Calculated properties

PBE+U run on KTlMnO₂ [No. 40] finished: net magnetic moment μ = 0.00 Bohr magnetons per atom